We ran DFT (LDA) on a nanosheet of In₂Sb₂SeS₂Te₃ and found that its work function is 5.46 eV. When HfCrSb2 (P-3m1) (-1% biaxial strain in the (0001) plane) is calculated with DFT-PBEsol, the density of states within about 0.4 eV of the Fermi level is 0.545 states/eV per atom, the largest spin moment on one atom is 2.792 μB, the energy relative to the unstrained cell is 1.149 meV/atom and the mean in-plane stress, positive in tension is -0.948 GPa. When ordered WS₁.₂₅Se₀.₇₅ (Pm) (+1% biaxial strain parallel to (001)) is calculated with HSE06@PBE, the calculated smallest direct gap is 1.548 eV. We ran rev-vdW-DF2 on a nanosheet of aluminum nitride (biaxially strained in plane by +1.6%) and found that its electron affinity is 2.84 eV.